Cu(111) (clean surface), reaction HfCp(NMe2)3 → Hf(C5H5)(NMe2)2* + NMe2* (HfCp(NMe2)3 = (cyclopentadienyl)tris(dimethylamido)hafnium) at a full inhibitor layer of isopropanol (bound by iPrOH → C3H7O* + ½ H2; 3.4 per nm²), less one molecule per cell,, 1.48 nm² periodic slab, gas held at 10 Pa
functional: transition-state theory on rev-vdW-DF2//r²SCAN+rVV10
remark: not checked against measurements; a lower path may exist; the inhibitors move aside, over an unknown barrier; the product can fall back, so it assumes a further step that takes 1 s; with estimated vibrations
log10 of the net rate per site in s⁻¹, ignoring competing reactions (150 °C): -31.9
log10 of the net rate per site in s⁻¹, ignoring competing reactions (250 °C): -29.1
log10 of the net rate per site in s⁻¹, ignoring competing reactions (350 °C): -27.2

bare TiN(100), reaction MoCl5 → MoCl4* + Cl* at a full inhibitor layer of isopropanol (bound by iPrOH → C3H7O* + ½ H2; 5.0 per nm²), 1.78 nm² cell
functional: rev-vdW-DF2//r²SCAN+rVV10
remark: not checked against measurements; from a constrained structure, not a true saddle
transition-state energy (relative to the separated reactants): -1.18 eV
shift of the transition-state energy by the inhibitor (inhibited less uninhibited surface, each at its best site): 3.65 eV

Mo(110) (clean surface), reaction C3H4F3S* → C3H4F3* + S* at a full inhibitor layer of CF3C2H4SH (bound by CF3C2H4SH → C3H4SF3* + ½ H2; 5.9 per nm²), supercell area of 1.54 nm²
functional: transition-state theory on optB88-vdW//r²SCAN+rVV10
remark: r2SCAN+rVV10 missed its lab check on layers' densities and losses; the top and products are at different molecules of the layer; with estimated vibrations
Arrhenius activation energy of the forward reaction (250 °C): 0.54 eV
log10 of the rate constant of the forward reaction in s⁻¹ (250 °C): 8.3
log10 of the forward rate per site in s⁻¹, ignoring the reverse reaction (250 °C): 8.3

amorphous HfO2 with 6.7 OH per nm², reaction [C6H6N]* + ZrCl4 → Cl* + [C6H6N]ZrCl3 at a full inhibitor layer of aniline (bound by aniline + OH* → C6H6N* + H2O; 4.2 per nm²), less one molecule per cell,, 1.19 nm² cell
functional: HSE06-D3(BJ)//r²SCAN+rVV10
remark: not checked against measurements; in the adsorbed product the ligand only bridges to the surface; one patch of a glass that a learned potential made
reaction energy (from the separated reactants to the adsorbed products): -0.83 eV

0.25 ML O(hcp)/Ru(0001) in the (2×2) phase, reaction Hf(MeCp)2Me(OMe) → Hf(MeCp)2(OMe)* + Me* (Hf(MeCp)2Me(OMe) = methoxo(methyl)bis(methylcyclopentadienyl)hafnium), supercell area of 1.01 nm²
functional: RPBE//r²SCAN+rVV10
remark: r2SCAN+rVV10 missed its lab check on barriers; a lower path may exist; crowded by its periodic images
activation barrier (from the adsorbed state): 0.13 eV
transition-state energy (relative to the separated reactants): 1.97 eV

a-SiO<sub>2</sub> (4.1 OH/nm²), reaction O-H* + Ir(MeCp)(chd) → O-Ir(MeCp)(chd·H)* (Ir(MeCp)(chd) = (1,3-cyclohexadiene)(methylcyclopentadienyl)iridium), supercell area of 1.45 nm²
functional: ωB97M-V//r²SCAN+rVV10
remark: r2SCAN+rVV10 missed its lab check on barriers; one patch of a glass that a learned potential made; the saddle may be that of another motion; the slab has a lower form
activation barrier (from the adsorbed state): 1.07 eV
transition-state energy (relative to the separated reactants): -0.10 eV

amorphous Si3N4 with 4.3 NH2 and 4.3 NH per nm², reaction N-H* + HfCl4 → N-HfCl3* + HCl at a full inhibitor layer of phenol (bound by phenol → C6H5O* + H*; 1.7 per nm²), 1.16 nm² cell, gas at 10 Pa
functional: transition-state theory on r²SCAN+rVV10
remark: not checked against measurements; its edge-sharing tetrahedra may be unusually reactive; one patch of a glass that a learned potential made; the slab has a lower form; with estimated vibrations
log10 of the rate constant of desorption of the gaseous product in s⁻¹ (250 °C): 5.9
log10 of the reaction probability per collision (250 °C): 0.0

O-precovered W(110) (θ = 0.5 ML, threefold hollows, 2×1 structure), reaction HfCl4 → HfCl3* + Cl* at a full inhibitor layer of butanethiol (bound by BuSH → C4H9S* + ½ H2; 5.3 per nm²), supercell area of 1.70 nm²
functional: rev-vdW-DF2//r²SCAN+rVV10
remark: not checked against measurements; from a constrained structure, not a true saddle
transition-state energy (relative to the separated reactants): 4.51 eV
activation barrier (from the adsorbed state): 4.84 eV

a-WO<sub>3</sub> with 4.1 OH/nm² (W native oxide model), reaction O-H* + MoO2Cl2 → O-MoO2Cl* + HCl at a full inhibitor layer of butylphosphonic acid (bound by BuPO3H2 + OH* → PC4H10O3* + H2O; 1.4 per nm²), 1.46 nm² periodic slab, gas held at 10 Pa
functional: transition-state theory on r²SCAN+rVV10
remark: not checked against measurements; one patch of a glass that a learned potential made; with estimated vibrations
Arrhenius activation energy of desorption of the gaseous product (400 °C): 0.36 eV
log10 of the prefactor of desorption of the gaseous product in s⁻¹ (400 °C): 15.7
log10 of the rate constant of desorption of the gaseous product in s⁻¹ (400 °C): 13.0

bare cubic TaN(100), distorted, reaction Ta(NMe2)5 → Ta(NMe2)4* + NMe2* (Ta(NMe2)5 = pentakis(dimethylamido)tantalum) at a full inhibitor layer of acetic acid (bound by AcOH → C2H3O2* + ½ H2; 5.2 per nm²), less one molecule per cell,, 1.54 nm² cell
functional: optB88-vdW//r²SCAN+rVV10
remark: not checked against measurements; a product has no bond to the surface, and might desorb; its electronic state is in doubt; the ideal slab's distortion is peculiar to this cell
reaction energy (from the separated reactants to the adsorbed products): -0.95 eV

wurtzite CoO(0001) with 5.7 bridging OH per nm² (a model of native cobalt oxide), reaction O-H* + Mo(NtBu)2(NMe2)2 → O-Mo(NtBu)(NHtBu)(NMe2)2* (Mo(NtBu)2(NMe2)2 = bis(tert-butylimido)bis(dimethylamido)molybdenum), 1.40 nm² periodic slab, gas held at 10 Pa
functional: transition-state theory on r²SCAN+rVV10
remark: this method missed its lab check on sticking probabilities; the product can fall back, so it assumes a further step that takes 1 s; with estimated vibrations
log10 of the net rate per site in s⁻¹, ignoring competing reactions (150 °C): 3.8
log10 of the net rate per site in s⁻¹, ignoring competing reactions (250 °C): 1.7
log10 of the net rate per site in s⁻¹, ignoring competing reactions (350 °C): -1.7
log10 of the net rate per site in s⁻¹, ignoring competing reactions (450 °C): -4.2

adsorbate-free amorphous Al<sub>2</sub>O<sub>3</sub>, reaction [C6H5N]H* + Ru(EtCp)2 → [C6H5N]Ru(EtCp)* + EtCpH (Ru(EtCp)2 = bis(ethylcyclopentadienyl)ruthenium) at a full inhibitor layer of aniline (bound by aniline → C6H6N* + H*; 2.7 per nm²), 1.11 nm² periodic slab, gas held at 10 Pa
functional: transition-state theory on ωB97M-V//r²SCAN+rVV10
remark: not checked against measurements; an unconfirmed saddle; one patch of a glass that a learned potential made; with estimated vibrations
Arrhenius activation energy of the reaction from the adsorbed state (250 °C): 4.20 eV
log10 of the rate constant of the reaction from the adsorbed state in s⁻¹ (250 °C): -26.8
log10 of the reverse rate constant in s⁻¹ (250 °C): -0.4
log10 of the reaction probability per collision (250 °C): -31.2